First-principles data

Calculations on the (111) surface of Ba2PdAu [Fm-3m] with r2SCAN yield a γ$_{surf}$ of 0.55 J/m².
Calculations on a (0001) slab of PdCu$_{2}$ [P$\bar{3}$m1, trigonal] with PBE yield a γ$_{surf}$ of 1.35 J/m².
With r2SCAN, we obtain for a (103) slab of ThCr2Si2-type LaNi$_{2}$As$_{2}$ (non-spin-polarized) a γ$_{surf}$ of 0.68 J/m².
With r2SCAN, we obtain for the (10-11) surface of Ag11Sb [P-3m1] a γ$_{surf}$ of 0.83 J/m².
With r²SCAN+rVV10, we obtain for a (211) slab of CrGa$_{4}$ [Im$\bar{3}$m, cubic] (non-spin-polarized) a γ$_{surf}$ of 1.91 J/m².
With PBE, we obtain for a (110) slab of Sr$_{2}$Ir$_{2}$Al [C2/c, monoclinic] a γ$_{surf}$ of 0.88 J/m².
Calculations on the (10-17) surface of BaCu2Ga [R-3m] with r2SCAN yield a γ$_{surf}$ of 0.86 J/m².
Calculations on the (001) surface of Ba2AgGe [Amm2] with r2SCAN yield a γ$_{surf}$ of 0.32 J/m².
With r2SCAN, we obtain for a (211) slab of L12 Pt$_{3}$Sn [Pm$\bar{3}$m, cubic] a γ$_{surf}$ of 1.57 J/m².
Calculations on the (11-20) surface of AuVS2 [P-6m2] with PBE yield a γ$_{surf}$ of 0.97 J/m².
With r²SCAN+D4, we obtain for a (112) slab of CdI [C2/m, monoclinic] a γ$_{surf}$ of 0.18 J/m².
With PBE, we obtain for a (111) slab of LaIr$_{2}$ [Fd$\bar{3}$m, cubic] a γ$_{surf}$ of 1.60 J/m².
Calculations on a (0001) slab of ScPdAs [P6$_{3}$mc, hexagonal] with r²SCAN+rVV10 yield a γ$_{surf}$ of 1.66 J/m².
Calculations on a (100) slab of LaRhSi [P2$_{1}$3, cubic] with r2SCAN yield a γ$_{surf}$ of 1.42 J/m².
Calculations on a (011) slab of IrPtSi$_{3}$ [Pnma, orthorhombic] with r2SCAN yield a γ$_{surf}$ of 1.51 J/m².
With PBE, we obtain for a (11$\bar{2}$1) slab of AlB2-type calcium diboride (another cut of the same face) a γ$_{surf}$ of 1.00 J/m².
Calculations on a (100) slab of ThSn [Fm$\bar{3}$m, cubic] with PBE yield a γ$_{surf}$ of 0.73 J/m².
Calculations on a (112) slab of ZrGa$_{3}$ [I4/mmm, tetragonal] with r2SCAN yield a γ$_{surf}$ of 1.32 J/m².
Calculations on a (001) slab of La$_{5}$Ni$_{6}$Si$_{6}$ [I4/mmm, tetragonal] (non-spin-polarized) with r²SCAN+rVV10 yield a γ$_{surf}$ of 0.58 J/m².
Calculations on a (110) slab of Sr$_{3}$La$_{5}$In$_{8}$ [Pm$\bar{3}$m, cubic] with r²SCAN+rVV10 yield a γ$_{surf}$ of 0.84 J/m².
Calculations on a (10$\bar{1}$1) slab of Ca$_{2}$Pd$_{3}$Ga [R$\bar{3}$m, rhombohedral] with r2SCAN yield a γ$_{surf}$ of 1.08 J/m².
Calculations on the (010) surface of K2PdTe2 [Immm] with r²SCAN+rVV10 yield a γ$_{surf}$ of 0.47 J/m².
Calculations on a (010) slab of CrB-type calcium monosilicide with r2SCAN yield a γ$_{surf}$ of 0.55 J/m².
With r²SCAN+rVV10, we obtain for a (010) slab of PbInCl$_{7}$ [C2/m, monoclinic] a γ$_{surf}$ of 0.20 J/m².
Calculations on a (001) slab of K$_{3}$W$_{2}$Co$_{4}$As$_{6}$ [I4/mmm, tetragonal] (another termination, nonmagnetic calculation) with r2SCAN yield a γ$_{surf}$ of 0.62 J/m².
Calculations on a (001) slab of B19 MoPt with PBE yield a γ$_{surf}$ of 2.17 J/m².
Calculations on a (001) slab of BaIr$_{4}$Al$_{4}$ [P4/nmm, tetragonal] with r2SCAN yield a γ$_{surf}$ of 0.18 J/m².
With r2SCAN, we obtain for a (101) slab of BaMg$_{2}$Si$_{2}$ [I4/mmm, tetragonal] a γ$_{surf}$ of 0.87 J/m².
With PBE, we obtain for the (01-12) surface of BaLaAu2Ge2 [P-3m1] a γ$_{surf}$ of 0.66 J/m².
Calculations on a (001) slab of Ir$_{5}$Ga$_{4}$Bi [P4/mmm, tetragonal] with r2SCAN yield a γ$_{surf}$ of 0.01 J/m².
Calculations on a (100) slab of RhH (rhodium monohydride) [Fm$\bar{3}$m, cubic] with r2SCAN yield a γ$_{surf}$ of 1.46 J/m².
With r²SCAN+rVV10, we obtain for a (102) slab of GaZrSe [Pnma, orthorhombic] a γ$_{surf}$ of 0.93 J/m².